PBEsol gives As_P (q = 0) in Ni₂PAs in C2/m, no. 12 (32-atom supercell, elemental reference states) a formation energy of 0.43 eV. LAK predicts that V_Li (q = 0) (site 1 of 2) in 9R lithium in R3̄m, no. 166 (48-atom supercell, elemental reference states) (remark: doubtful: it includes the strain energy of another functional's geometry) has a formation energy of 0.66 eV. MACE-MPA-0 (machine-learned potential) gives V_O (q = 0) (site 1 of 2) in PbSb₂O₃S₃ in Cm, no. 8 (27-atom supercell, elemental reference states) a formation energy of 2.43 eV. PBE gives Hᵢ (q = 0) in BaCuB₂O₅ in C2, no. 5 (27-atom supercell, elemental reference states) a formation energy of -0.32 eV. r2SCAN gives a neutral Se-on-S antisite (next to 3 Mo) in TiMoS2Se2 in P3m1 (24-atom cell, from the pure elements) (remark: doubtful: it includes the strain energy of another functional's geometry) a formation energy of 0.25 eV. MACE-MPA-0 (machine-learned potential) predicts that a neutral H interstitial in beta-Si3N4 in P63/m (42-atom cell, Si-rich) has a formation energy of 0.33 eV. LDA predicts that V_Sb (q = 0) in GST124 (GeSb₂Te₄) in R3̄m, no. 166 (28-atom supercell, elemental reference states) (remark: doubtful: it includes the strain energy of another functional's geometry) has a formation energy of 0.95 eV. PBEsol gives V_In (q = 0) (site 1 of 5) in In₅AlN₆ (indium aluminum nitride) in P3m1, no. 156 (36-atom supercell, elemental reference states) a formation energy of 6.59 eV.